DFT results

compound, symmetry, case, theory, remark, result
ZrTiGe2O8, Cm, "neutral hydrogen in an interstitial position (H_i), supercell of 36 atoms", vdW-DF-cx, "doubtful: the moment doesn't fit the electron count, so bands are partly filled on this k-mesh", net magnetic moment of the simulation cell (spin only) 0.779 μB; max. atomic spin moment ms 0.574 μB
ordered WSe1.5Te0.5, P-6m2, "neutral vacancy on the tungsten sublattice (V_W) (site 3 of 3), supercell of 36 atoms", vdW-DF2, "doubtful: the moment doesn't fit the electron count, so bands are partly filled on this k-mesh", net magnetic moment of the simulation cell (spin only) 0.736 μB; max. atomic spin moment ms 0.079 μB
ordered ZnS0.25Se0.75, P3m1, "neutral copper in an interstitial position (Cu_i), supercell of 32 atoms", r2SCAN, "doubtful: the moment doesn't fit the electron count, so bands are partly filled on this k-mesh", net magnetic moment of the simulation cell (spin only) 0.667 μB; max. atomic spin moment ms 0.127 μB
tetragonal SnS2, No. 141, "Re substitutional on Sn, 1 in 8", AM05, -, net magnetic moment of the simulation cell (spin only) 2.947 μB; max. atomic spin moment ms 1.802 μB
AuCoS2, R-3m, "manganese substitutional on cobalt (Mn_Co), 1 out of 7", PBEsol, "doubtful: the moment doesn't fit the electron count, so bands are partly filled on this k-mesh", net magnetic moment of the simulation cell (spin only) 2.444 μB; max. atomic spin moment ms 2.251 μB
tetragonal SrTiO3, I4/mcm, "Sc substituting for Sr, 1 in 8", N12, doubtful, net magnetic moment of the simulation cell (spin only) 0.064 μB; max. atomic spin moment ms 0.007 μB
rhombohedral perovskite lanthanum aluminium oxide, -, "tungsten substitutional on aluminum (W_Al), 1 out of 8", r2SCAN, -, net magnetic moment of the simulation cell (spin only) 3 μB
Sc4GaAl3N8, Cm, "silicon substitutional on nitrogen (Si_N) (site 6 of 8), 1 out of 24", PBEsol, "doubtful: the moment doesn't fit the electron count, so bands are partly filled on this k-mesh", net magnetic moment of the simulation cell (spin only) 0.778 μB; max. atomic spin moment ms 0.046 μB
Mg2Cd2ZnTe5, I-4m2, "indium substitutional on cadmium (In_Cd), x_In = 25%", optB86b-vdW+U, doubtful, net magnetic moment of the simulation cell (spin only) 0.255 μB; max. atomic spin moment ms 0.055 μB
Bi2Ge3O9, P63/m, "carbon substitutional on oxygen (C_O) (next to 1 Ge), 1 out of 18", r2SCAN+D3(BJ), -, net magnetic moment of the simulation cell (spin only) 2 μB; max. atomic spin moment ms 1.070 μB
Ba3Fe2O5Te, P4/mmm, "nitrogen substitutional on oxygen (N_O) (site 2 of 2), 1 out of 15", r2SCAN+rVV10, not the ground state, net magnetic moment of the simulation cell (spin only) 28.75 μB; max. atomic spin moment ms 3.849 μB
BaLaF5, C2/c, "neutral lanthanum-on-barium antisite (La_Ba), supercell of 28 atoms", r2SCAN+rVV10, -, net magnetic moment of the simulation cell (spin only) 1 μB; max. atomic spin moment ms 0.234 μB
CaFeSbO5, C2/c, "nickel substitutional on iron (Ni_Fe), 1 out of 4", r2SCAN, -, net magnetic moment of the simulation cell (spin only) 2 μB; max. atomic spin moment ms 3.837 μB
Na2TaBiO6, R3, "Ge substituting for Bi, 1 in 4", PBEsol, doubtful, net magnetic moment of the simulation cell (spin only) 0.333 μB; max. atomic spin moment ms 0.034 μB
Cd5Zn3S6Te2, R3m, "antimony substitutional on cadmium (Sb_Cd) (site 5 of 5), 1 out of 15", PBEsol, doubtful, net magnetic moment of the simulation cell (spin only) 0.249 μB; max. atomic spin moment ms 0.058 μB
ordered Mg0.25Zn0.75S, P3m1, "neutral vacancy on the zinc sublattice (V_Zn) (site 5 of 6), supercell of 48 atoms", MS0, doubtful, net magnetic moment of the simulation cell (spin only) 1.965 μB
ilmenite-type CuVO3, R-3, "silver substitutional on vanadium (Ag_V), 1 out of 8", r2SCAN+rVV10, "doubtful: the moment doesn't fit the electron count, so bands are partly filled on this k-mesh", net magnetic moment of the simulation cell (spin only) 0.729 μB; max. atomic spin moment ms 0.484 μB
Pt3Se4Te2, -, "vanadium substitutional on platinum (next to 3 Se and 3 Te) in a sheet, 1 out of 9", LDA, -, net magnetic moment of the simulation cell (spin only) 1 μB; max. atomic spin moment ms 1.313 μB
Mn7PdN2, P4/mmm, "chlorine substitutional on nitrogen (Cl_N), 1 out of 8", r2SCAN, doubtful, net magnetic moment of the simulation cell (spin only) 102.7 μB
CsSr2Nb3O10, P4/mmm, "neutral vacancy on the strontium sublattice (V_Sr), supercell of 32 atoms", r2SCAN+D3(BJ), -, net magnetic moment of the simulation cell (spin only) 2 μB; max. atomic spin moment ms 0.321 μB
K2CuNbS4, Fddd, "zinc substitutional on copper (Zn_Cu), 1 out of 4", PBEsol, -, net magnetic moment of the simulation cell (spin only) 0.998 μB; max. atomic spin moment ms 0.207 μB
wolframite indium orthoniobate, -, "silver substitutional on indium (Ag_In), x_Ag = 25%", TASK, "doubtful: the cells may be in different spin or electronic states, so their differences needn't come from the stated change", net magnetic moment of the simulation cell (spin only) 2 μB
SrZrGe2O7, C2, "chlorine substitutional on oxygen (Cl_O) (site 3 of 4), 1 out of 21", PBEsol, -, net magnetic moment of the simulation cell (spin only) 1 μB; max. atomic spin moment ms 0.147 μB
Ti3RuCu2, P4/mmm, "neutral vacancy on the ruthenium sublattice (V_Ru), supercell of 24 atoms", PBEsol, doubtful, net magnetic moment of the simulation cell (spin only) 2.756 μB
Ba3CaFe2O9, P-3m1, "In substituting for Fe, 1 in 4", r2SCAN+rVV10, "doubtful: the moment doesn't fit the electron count, so bands are partly filled on this k-mesh", net magnetic moment of the simulation cell (spin only) 2.125 μB; max. atomic spin moment ms 2.418 μB
MgTa2N4, Cmcm, "neutral vacancy on the nitrogen sublattice (V_N) (next to 4 Ta), supercell of 42 atoms", r2SCAN+D3(BJ), doubtful, net magnetic moment of the simulation cell (spin only) 0.333 μB; max. atomic spin moment ms 0.019 μB
Hf3ZrS7Se, Pm, "neutral vacancy on the sulfur sublattice (V_S) (site 1 of 7), supercell of 24 atoms", r2SCAN+rVV10, "doubtful: the moment doesn't fit the electron count, so bands are partly filled on this k-mesh", net magnetic moment of the simulation cell (spin only) 1.616 μB; max. atomic spin moment ms 0.171 μB
gallium sesquitelluride, I41md, "phosphorus substitutional on tellurium (P_Te) (2-fold site), 1 out of 18", PBEsol, "doubtful: the moment doesn't fit the electron count, so bands are partly filled on this k-mesh", net magnetic moment of the simulation cell (spin only) 0.663 μB; max. atomic spin moment ms 0.254 μB
fergusonite yttrium orthoniobate, C2/c, "gallium substitutional on niobium (Ga_Nb), 1 out of 4", TPSS, -, net magnetic moment of the simulation cell (spin only) 2.015 μB; max. atomic spin moment ms 0.580 μB
Mg2NiO3, P-3m1, "neutral vacancy on the magnesium sublattice (V_Mg), supercell of 54 atoms", BEEF-vdW, -, net magnetic moment of the simulation cell (spin only) 16 μB; max. atomic spin moment ms 1.542 μB
ScSi2NbO8, I-4, "neutral vacancy on the niobium sublattice (V_Nb), supercell of 48 atoms", r2SCAN+D3(BJ), -, net magnetic moment of the simulation cell (spin only) 5 μB; max. atomic spin moment ms 0.814 μB
zinc-blende GaSb, F-43m, "Ni substituting for Ga, 1 in 16", PBEsol, "doubtful: the moment doesn't fit the electron count, so bands are partly filled on this k-mesh", net magnetic moment of the simulation cell (spin only) 1.889 μB; max. atomic spin moment ms 0.617 μB